Computed values

At the rVV10 level, La2Sb2Te3 in R-3m, rhombohedral shows a lowest q = 0 optical phonon frequency ν_opt (minus sign if imaginary) of 20.78 cm^-1.

At the SevenNet-0 (machine-learned potential) level, Ni3Fe3Mn in R3m, rhombohedral shows a lowest q = 0 optical phonon frequency ν_opt (minus sign if imaginary) of 25.56 cm^-1.

At the SevenNet-0 (machine-learned potential) level, Ni4FePd4 in I4/mmm, tetragonal shows a lowest q = 0 optical phonon frequency ν_opt (minus sign if imaginary) of 79.91 cm^-1.

According to MACE-MPA-0+D3(BJ) (machine-learned potential), Ca3Mg2Cu2P4 in P-3m1 has a lowest q = 0 optical phonon frequency ν_opt (minus sign if imaginary) of 82.98 cm^-1.

According to DFT (PBEsol), Ga4La5 in C2/m, monoclinic has a lowest q = 0 optical phonon frequency ν_opt (minus sign if imaginary) of -36.07 cm^-1.

According to PET-OMAD-S (machine-learned potential), Cs3Rb2AuSbAs in R3m has a lowest q = 0 optical phonon frequency ν_opt (minus sign if imaginary) of 33.42 cm^-1.

According to PET-OMAD-S (machine-learned potential), In2B4AsPSb4 in Cm, monoclinic has a lowest q = 0 optical phonon frequency ν_opt (minus sign if imaginary) of 22.51 cm^-1.

According to PET-MAD-S 1.6 (machine-learned potential), Hf2Nb2C3 in C2/m has a lowest q = 0 optical phonon frequency ν_opt (minus sign if imaginary) of 130.1 cm^-1.

At the DFT (PBEsol) level, CdSbSe2Cl in C2/m, monoclinic shows a lowest q = 0 optical phonon frequency ν_opt (minus sign if imaginary) of 31.77 cm^-1.

According to DFT (PBEsol), Ga5AuRu4 in P4/mmm, tetragonal has a lowest q = 0 optical phonon frequency ν_opt (minus sign if imaginary) of 42.58 cm^-1.

At the PET-OMAD-S (machine-learned potential) level, Pb2CaS3 in I4/mmm, tetragonal shows a lowest q = 0 optical phonon frequency ν_opt (minus sign if imaginary) of 35.53 cm^-1.

According to PET-OMAD-S (machine-learned potential), GaZr4Si in I422, tetragonal has a lowest q = 0 optical phonon frequency ν_opt (minus sign if imaginary) of 111.3 cm^-1.

At the MACE-MPA-0 (machine-learned potential) level, In4GaAs3P2 in Imm2 shows a lowest q = 0 optical phonon frequency ν_opt (minus sign if imaginary) of 25.75 cm^-1.

According to PET-OMat-S (machine-learned potential), NiCo4 in Immm, orthorhombic has a lowest q = 0 optical phonon frequency ν_opt (minus sign if imaginary) of 114.9 cm^-1.

According to SevenNet-l3i5 (machine-learned potential), BiAu3O6 in Cmmm, orthorhombic has a lowest q = 0 optical phonon frequency ν_opt (minus sign if imaginary) of -328.2 cm^-1.

At the PET-OMat-S (machine-learned potential) level, Ga2SSe2 in Immm, orthorhombic shows a lowest q = 0 optical phonon frequency ν_opt (minus sign if imaginary) of -134.0 cm^-1.